When the reaction [CH3S]* + HfCl4 → Cl* + [CH3S]HfCl3 at a full inhibitor layer of methanethiol (bound by MeSH + OH* → CH3S* + H2O; 3.3 per nm²), less one molecule per cell, on non-crystalline HfO2 with 6.7 surface OH groups per square nanometer (1.19 nm² slab cell, gas phase at 10 Pa) is calculated with transition-state theory on ωB97M-V//r2SCAN+rVV10 (remark: not checked against measurements; in the adsorbed product the ligand only bridges to the surface; one patch of a glass that a learned potential made; with estimated vibrations), the Ea for desorption of the gaseous product (Arrhenius, 250 °C) is 1.70 eV and the log10 k in s⁻¹ for the product desorption step at 250 °C is 2.7.